1. Ge3Si5 [R3m], Ga substituting for Si (site 2 of 5), 1 in 20: LDA (remark: doubtful: it includes the strain energy of another functional's geometry) substitution energy 0.45 eV
2. Ba2NbTiO6 [P4/mmm], Ta atom occupying a Ti lattice site, 1 out of 4: PET-OMat-S (machine-learned potential) substitution energy 0.77 eV
3. Ba4Bi3 [I-43d], Sb substituting for Bi, 1 in 12: PET-OMat-S (machine-learned potential) substitution energy -0.28 eV
4. zinc-blende GaAs [F-43m], Bi substituting for As, 1 in 16: PBEsol substitution energy 1.11 eV
5. HfWTi2O8 [Pmm2], vanadium atom occupying a Ti lattice site (site 1 of 2), 1 out of 4: PBEsol substitution energy 2.78 eV
6. HfAu2 [I4/mmm], Al atom occupying a Hf lattice site, 1 out of 9: PET-OMat-S (machine-learned potential) substitution energy 0.64 eV
7. TaSiC2 [P6_3mc], vanadium atom occupying a Ta lattice site, 1 out of 8: PBE substitution energy -0.09 eV
8. NbSiC2 [P6_3mc], Sc atom occupying a Nb lattice site, 1 out of 8: rVV10 (remark: doubtful: it includes the strain energy of another functional's geometry) substitution energy -0.89 eV
9. Si3Ge2Sn [P3m1], In atom occupying a Sn lattice site, 1 out of 4: PBEsol substitution energy 0.20 eV
10. ordered NaMnAs0.5Sb0.5 [P4mm], Sn atom occupying a Sb lattice site, 1 out of 4: LDA (remark: not the ground state; doubtful: it includes the strain energy of another functional's geometry) substitution energy 0.64 eV
11. Ga2AlN3 [Cmc2_1], Ge atom occupying an Al lattice site, 1 out of 4: PBEsol substitution energy 4.20 eV
12. HfZr2CN2 [P-3m1], P atom occupying a C lattice site, 1 out of 4: PBE (remark: doubtful: it includes the strain energy of another functional's geometry) substitution energy 1.30 eV